vacancy of Mo beside O on Te's site in free-standing monolayer 2H-MoTe2 | dielectric-dependent range-separated hybrid r²SCAN (remark: such values missed their lab check) | (0/+1) charge transition level above the VBM: 0.37 eV | (0/+1) charge transition level below the CBM: 1.53 eV | vacuum-aligned ε(+1/0): -5.03 eV | (-1/0) charge transition level above the VBM: 0.98 eV | (-1/0) charge transition level below the CBM: 0.92 eV | vacuum-aligned ε(0/-1): -4.42 eV
the gas-phase dissociative electron attachment e⁻ + Se(OH)(OtBu) → Se(OtBu) + OH⁻ | PBE0-D3(BJ)//ωB97X-D3(BJ) (remark: not checked against measurements) | thermodynamic threshold (T = 0 K): 1.20 eV
bare Rh(111), ordered monolayer of the phosphonic acid C12H27O3P (R-PO(OH)2 → RPO3* + H2, R = dodecyl), 4.6 molecules per nm², 2 per cell | optB88-vdW on rev-vdW-DF2 geometries (remark: not checked against measurements) | per-molecule reaction energy ΔE$_{r}$ (from the uncoated surface and gaseous reactant, ΔE$_{r}$ < 0 favorable): -2.22 eV
outward diffusion of S at the Al-terminated γ-TiAl(110) surface, indices of the four-atom cell, 1.5 S atoms/nm², from its most stable site 2.15 to 5 Å deep to that up to 2.15 Å deep | BEEF-vdW on rescaled rev-vdW-DF2 geometries (remark: not checked against measurements; metastable, as a structure with a displaced host atom lies lower) | zero-point-exclusive overall barrier height: 1.68 eV